{"compound": "2H-aluminum nitride", "system": "B-Zr pair (B_Al–Zr_Al), 0 charge state, S = 1/2, symmetry close to C1", "method": "DD-PBE0 on HSE06 geometries", "integrated spin density summed over all Al sites [electrons]": 0.18, "integrated spin density summed over all B sites [electrons]": 0.02, "integrated spin density summed over all N sites [electrons]": 0.24, "integrated spin density summed over all Zr sites [electrons]": 0.57}
{"compound": "4H-silicon carbide", "system": "Al-B pair (Al_Si–B_Si), 4H polytype, Si(h) and Si(k) sites, q = -1, S = 1/2, symmetry ~Cs", "method": "PBEsol on HSE06 geometries", "integrated spin density summed over all Al sites [electrons]": 0.01, "integrated spin density summed over all B sites [electrons]": 0.01, "integrated spin density summed over all C sites [electrons]": 0.90, "integrated spin density summed over all Si sites [electrons]": 0.08}
{"compound": "HZO (HfZrO4)", "space_group": "Pc, No. 7", "system": "Al-C pair (Al_Hf–C_O), spin-1/2 center of approximate C1 symmetry in the 0 charge state, on the O site bonded to 2 Hf and 1 Zr (mean bond length 2.11 Å), polar o-phase, Hf and Zr ordered on alternate (001) planes", "method": "DD-PBE0 on HSE06 geometries", "integrated spin density summed over all Al sites [electrons]": 0.01, "integrated spin density summed over all C sites [electrons]": 0.75, "integrated spin density summed over all Hf sites [electrons]": 0.02, "integrated spin density summed over all O sites [electrons]": 0.20, "integrated spin density summed over all Zr sites [electrons]": 0.02}
{"compound": "α-Al2O3", "space_group": "R-3c", "system": "Li on Al's site, charge -1, spin 1/2, about C1 symmetry", "method": "DD-PBE0 on HSE06 geometries", "integrated spin density summed over all Al sites [electrons]": -0.02, "integrated spin density summed over all Li sites [electrons]": 0.00, "integrated spin density summed over all O sites [electrons]": 1.02}
{"compound": "monoclinic zirconium dioxide", "space_group": "P21/c, No. 14", "system": "Al-H pair (Al_Zr–H_i), +1 charge state, S = 1/2, symmetry close to C1", "method": "hybrid DFT (HSE06)", "remark": "a lower, rearranged state exists", "integrated spin density summed over all Al sites [electrons]": 0.00, "integrated spin density summed over all H sites [electrons]": 0.00, "integrated spin density summed over all O sites [electrons]": 1.04, "integrated spin density summed over all Zr sites [electrons]": -0.04}
{"compound": "quartz (silica)", "space_group": "P3221, No. 154", "system": "Al-Na pair (Al_Si–Na_i), -1 charge state, S = 1/2, symmetry close to C1", "method": "PBEsol on HSE06 geometries", "remark": "this charge is never the stable one", "integrated spin density summed over all Al sites [electrons]": 0.00, "integrated spin density summed over all Na sites [electrons]": 0.01, "integrated spin density summed over all O sites [electrons]": 0.46, "integrated spin density summed over all Si sites [electrons]": 0.53}
{"compound": "hexagonal boron nitride", "system": "Al substitutional on B (Al_B), measured cell parameters, net charge -1, electron spin 1/2, defect symmetry close to Cs", "method": "hybrid DFT (HSE06)", "remark": "this charge is never the stable one", "integrated spin density summed over all Al sites [electrons]": 0.24, "integrated spin density summed over all B sites [electrons]": 0.48, "integrated spin density summed over all N sites [electrons]": 0.28}
{"compound": "HfSiO4", "space_group": "I41/amd", "system": "Al on Si's site next to Si on Hf's site, charge -2, spin 1/2, about C1 symmetry", "method": "PBEsol on HSE06 geometries", "integrated spin density summed over all Al sites [electrons]": 0.00, "integrated spin density summed over all Hf sites [electrons]": 0.02, "integrated spin density summed over all O sites [electrons]": 0.37, "integrated spin density summed over all Si sites [electrons]": 0.61}
{"compound": "tetragonal germania", "system": "Al-Al pair (Al_Ge–Al_Ge), 0 charge state, spin-1, near-Cs symmetry", "method": "DD-PBE0 on HSE06 geometries", "integrated spin density summed over all Al sites [electrons]": -0.02, "integrated spin density summed over all Ge sites [electrons]": -0.03, "integrated spin density summed over all O sites [electrons]": 2.05}
{"compound": "bixbyite yttria", "system": "Al-N pair (Al_Y–N_O), S = 1/2 center of charge 0 and roughly C1 symmetry, on the Y site coordinated by 6 O at 2.28 Å on average", "method": "PBEsol on HSE06 geometries", "integrated spin density summed over all Al sites [electrons]": -0.01, "integrated spin density summed over all N sites [electrons]": 0.80, "integrated spin density summed over all O sites [electrons]": 0.18, "integrated spin density summed over all Y sites [electrons]": 0.02}
{"compound": "rutile (titanium dioxide)", "system": "Al-F pair (Al_Ti–F_O), +1 charge state, S = 1/2, symmetry close to C1", "method": "DD-PBE0 on HSE06 geometries", "integrated spin density summed over all Al sites [electrons]": -0.01, "integrated spin density summed over all F sites [electrons]": 0.00, "integrated spin density summed over all O sites [electrons]": 1.06, "integrated spin density summed over all Ti sites [electrons]": -0.05}